Computed values

With PBEsol ΔSCF on r2SCAN geometries, we obtain for a La–F defect pair (La_Hf–F_O) in ordered Hf0.5Zr0.5O2 (Pc) (polar orthorhombic phase, Hf and Zr in alternate (001) planes, charge -2, on the O site with 2 Zr at 2.04 to 2.16 Å and 1 Hf at 2.13 Å, atom: Zr with 6 O at 2.10 to 2.54 Å and 1 F at 2.17 Å, 2.2 Å from the defect) (remark: such values missed their lab check, which had only other elements) a core-level Zr 3d binding-energy shift (relative to the perfect crystal) of -1.64 eV. With PBEsol ΔSCF on HSE06 geometries, we obtain for a Zr atom (bonded to 5 O at 2.01 to 2.12 Å; 3.6 Å from the defect's centre; 0.8 Å into the amorphous ZrO2 from the interface) at an O vacancy (charge +2; 4.1 Å into the amorphous ZrO2 from the interface) in a stack of a-ZrO2-coated a-Al2O3 (remark: atoms' shifts narrowly missed their lab check; one small model of the interface; includes a wider rearrangement of the stack) a core-level Zr 3d binding-energy shift (relative to the mean line inside the amorphous ZrO2 without the defect) of 0.60 eV, an initial-state part of the Zr 3d shift (relative to the mean line inside the amorphous ZrO2 without the defect) of 0.49 eV and a final-state (screening) part of the Zr 3d shift (relative to the mean line inside the amorphous ZrO2 without the defect) of 0.11 eV.